InGa3NP2As [Pmm2], biaxially strained by +3% in the (001) plane, cell otherwise fixed / CAM-B3LYP / computed band gap E_g 2.99 eV
Cs2KMoBr3F3 [Fmm2] / HSEsol / computed band gap E_g 3.04 eV
Mg2CuSn [P4/mmm] / PET-MAD-S 1.6 (machine-learned potential) / volume 19.0 Å³/atom
PtPd2 [I4/mmm] / DFT (LDA) / electronic density of states near the Fermi level (within about 0.2 eV) 1.982 states/eV per atom / mean Fermi velocity ⟨v_F⟩ 3.042 10⁵ m/s
Y2AlInBr8 [P-1] / rVV10 (remark: doubtful) / m_e* 0.95 m0
KNa2Ag3SbP [R3m] / DFT-r2SCAN / softest optical mode frequency at q = 0 (negative if unstable) 51.58 1/cm
Sc2Zn3Al [Cm] / r2SCAN+SOC / volume 17.5 Å³/atom
HfCuSi2 [P4/nmm] / DFT-r2SCAN / lattice parameter along the a axis 3.663 angstrom / unit cell dimension c 8.976 angstrom / D_calc 8.224 g/cm3 / average nearest-neighbour interatomic distance 2.523 angstrom [expt.: a = 3.732, c = 8.99 Å (AsCuSiZr type, X-ray diffraction)]
Zn4Si3GeN8 [P1] / HSE06+BSE / real part of the complex refractive index at 589 nm with excitonic effects 2.337
Ba2CuAu [R3m] / DFT-r2SCAN / in-plane ρλ product 52.30 10⁻¹⁶ Ω m² / ρλ figure of merit for c-axis transport 40.96 10⁻¹⁶ Ω m²
YScAl2N4 [P4/mmm] / RPA@r2SCAN / E_f -1.35 eV/atom
normal spinel magnesium aluminate, biaxially strained by -3% in the (110) plane, cell otherwise fixed / DFT-PBEsol / computed smallest valence-to-conduction band gap at the same k-point 5.663 eV
Sc2HfIr2 [P-3m1] / DFT-HSE06 / electronic density of states near the Fermi level (within about 0.2 eV) 0.493 states/eV per atom
Ta4WMoAg2 [Amm2] / DFT-HSE06 (remark: doubtful: it includes the strain energy of another functional's geometry) / E_f 0.20 eV/atom
BaSr2SnN [P4/mmm] / DFT-PBEsol / in-plane ρλ product 22.94 10⁻¹⁶ Ω m² / ρλ figure of merit for c-axis transport 13.12 10⁻¹⁶ Ω m² / isotropic Poisson ratio (VRH) 0.243 / longitudinal sound velocity v_l (polycrystalline) 3.825 km s⁻¹ / polycrystalline shear wave velocity 2.229 km s⁻¹ / elastic-constant Debye temperature T_D 239.5 K
Ag2AlAsS4 [P1] / HISS / volume 22.0 Å³/atom